Calculations on gaseous Ir(PF3)⁺ (triplet, cation of: (trifluorophosphine)iridium) with ωB97X-D3(BJ) yield a Hirshfeld charge on the Ir atom of 0.59 e, a Hirshfeld charge on the trifluorophosphine ligand of 0.41 e, a Hirshfeld spin population on the Ir atom of 1.95 and a Hirshfeld spin population on the trifluorophosphine ligand of 0.05. Calculations on gaseous IrI(CO)2⁻ (doublet, anion of: dicarbonyliodoiridium) with ωB97X-D3(BJ) yield a Hirshfeld charge on the Ir atom of -0.15 e, a Hirshfeld charge on the I atom of -0.43 e, a least positive Hirshfeld charge on one carbonyl ligand of -0.22 e, a most positive Hirshfeld charge on one carbonyl ligand of -0.20 e, a Hirshfeld spin population on the Ir atom of 0.56 and a Hirshfeld spin population on the I atom of 0.11. With ωB97X-D3(BJ), we obtain for gaseous IrCp(CO)(OH2)⁺ (doublet, cation of: aqua(carbonyl)(cyclopentadienyl)iridium) a Hirshfeld charge on the Ir atom of 0.21 e, a Hirshfeld charge on the cyclopentadienyl ligand of 0.38 e, a Hirshfeld charge on the carbonyl ligand of 0.09 e, a Hirshfeld charge on the aqua ligand of 0.32 e, a Hirshfeld spin population on the Ir atom of 0.58 and a Hirshfeld spin population on the cyclopentadienyl ligand of 0.28. Calculations on gaseous Ir(CO)3 (name: tricarbonyliridium) with ωB97X-D3(BJ) yield a Hirshfeld charge on the Ir atom of -0.03 e, a least positive Hirshfeld charge on one carbonyl ligand of 0.00 e, a most positive Hirshfeld charge on one carbonyl ligand of 0.02 e, a Hirshfeld spin population on the Ir atom of 0.59, a lowest Hirshfeld spin population on one carbonyl ligand of 0.05 and a highest Hirshfeld spin population on one carbonyl ligand of 0.18. With ωB97X-D3(BJ), we obtain for gaseous Ir(SiH3)(CO)4⁻ (doublet, anion of: tetracarbonyl(silyl)iridium) a Hirshfeld charge on the Ir atom of -0.07 e, a Hirshfeld charge on the silyl ligand of -0.23 e, a least positive Hirshfeld charge on one carbonyl ligand of -0.31 e, a most positive Hirshfeld charge on one carbonyl ligand of -0.12 e, a Hirshfeld spin population on the Ir atom of 0.16 and a Hirshfeld spin population on the silyl ligand of 0.07. Calculations on gaseous IrOCl⁻ (doublet, anion of: chlorooxoiridium) with ωB97X-D3(BJ) (remark: a ground state's spin is unsure) yield a Hirshfeld charge on the Ir atom of -0.25 e, a Hirshfeld charge on the O atom of -0.39 e, a Hirshfeld charge on the Cl atom of -0.37 e, a Hirshfeld spin population on the Ir atom of 0.65, a Hirshfeld spin population on the O atom of 0.28 and a Hirshfeld spin population on the Cl atom of 0.07. Calculations on gaseous Ir(NO) (name: nitrosyliridium) with ωB97X-D3(BJ) yield a Hirshfeld charge on the Ir atom of 0.02 e and a Hirshfeld charge on the nitrosyl ligand of -0.02 e. Calculations on gaseous Ir(OMe)⁺ (quartet, cation of: methoxoiridium) with ωB97X-D3(BJ) yield a Hirshfeld charge on the Ir atom of 0.82 e, a Hirshfeld charge on the methoxo ligand of 0.17 e, a Hirshfeld spin population on the Ir atom of 2.50 and a Hirshfeld spin population on the methoxo ligand of 0.50. Calculations on gaseous IrMe(CO)⁺ (doublet, cation of: carbonyl(methyl)iridium) with ωB97X-D3(BJ) yield a Hirshfeld charge on the Ir atom of 0.65 e, a Hirshfeld charge on the methyl ligand of 0.14 e, a Hirshfeld charge on the carbonyl ligand of 0.22 e, a Hirshfeld spin population on the Ir atom of 0.99, a Hirshfeld spin population on the methyl ligand of 0.00 and a Hirshfeld spin population on the carbonyl ligand of 0.01. Calculations on gaseous IrCl(NH2)⁻ (triplet, anion of: amidochloroiridium) with ωB97X-D3(BJ) yield a Hirshfeld charge on the Ir atom of -0.24 e, a Hirshfeld charge on the Cl atom of -0.47 e, a Hirshfeld charge on the amido ligand of -0.28 e, a Hirshfeld spin population on the Ir atom of 1.75, a Hirshfeld spin population on the Cl atom of 0.07 and a Hirshfeld spin population on the amido ligand of 0.17. Calculations on gaseous IrCp(C2Me2)(CO)⁺ (doublet, cation of: (2-butyne)(carbonyl)(cyclopentadienyl)iridium) with ωB97X-D3(BJ) yield a Hirshfeld charge on the Ir atom of 0.22 e, a Hirshfeld charge on the cyclopentadienyl ligand of 0.38 e, a Hirshfeld charge on the 2-butyne ligand of 0.28 e, a Hirshfeld charge on the carbonyl ligand of 0.12 e, a Hirshfeld spin population on the Ir atom of 0.50 and a Hirshfeld spin population on the cyclopentadienyl ligand of 0.23. Calculations on gaseous IrH(PF3)4⁻ (doublet, anion of: hydridotetrakis(trifluorophosphine)iridium) with ωB97X-D3(BJ) yield a Hirshfeld charge on the Ir atom of -0.26 e, a Hirshfeld charge on the H atom of -0.06 e, a least positive Hirshfeld charge on one trifluorophosphine ligand of -0.44 e, a most positive Hirshfeld charge on one trifluorophosphine ligand of -0.08 e, a Hirshfeld spin population on the Ir atom of 0.07 and a Hirshfeld spin population on the H atom of 0.02. With ωB97X-D3(BJ), we obtain for gaseous IrCp(CNMe)⁺ (doublet, cation of: (cyclopentadienyl)(methyl isocyanide)iridium) a Hirshfeld charge on the Ir atom of 0.30 e, a Hirshfeld charge on the cyclopentadienyl ligand of 0.39 e, a Hirshfeld charge on the methyl isocyanide ligand of 0.31 e, a Hirshfeld spin population on the Ir atom of 0.64, a Hirshfeld spin population on the cyclopentadienyl ligand of 0.26 and a Hirshfeld spin population on the methyl isocyanide ligand of 0.10. Calculations on gaseous IrCp(CNMe)⁻ (doublet, anion of: (cyclopentadienyl)(methyl isocyanide)iridium) with ωB97X-D3(BJ) yield a Hirshfeld charge on the Ir atom of -0.12 e, a Hirshfeld charge on the cyclopentadienyl ligand of -0.45 e, a Hirshfeld charge on the methyl isocyanide ligand of -0.43 e, a Hirshfeld spin population on the Ir atom of 0.70, a Hirshfeld spin population on the cyclopentadienyl ligand of 0.16 and a Hirshfeld spin population on the methyl isocyanide ligand of 0.14. With ωB97X-D3(BJ), we obtain for gaseous IrH(CO)3 (name: tricarbonylhydridoiridium) a Hirshfeld charge on the Ir atom of -0.07 e, a Hirshfeld charge on the H atom of -0.07 e, a least positive Hirshfeld charge on one carbonyl ligand of 0.01 e and a most positive Hirshfeld charge on one carbonyl ligand of 0.07 e. With ωB97X-D3(BJ), we obtain for gaseous Ir(thd)(CO)2 (name: dicarbonyl(2,2,6,6-tetramethyl-3,5-heptanedionato)iridium) a Hirshfeld charge on the Ir atom of 0.09 e, a Hirshfeld charge on the 2,2,6,6-tetramethyl-3,5-heptanedionato ligand of -0.10 e and a Hirshfeld charge on each carbonyl ligand of 0.00 e.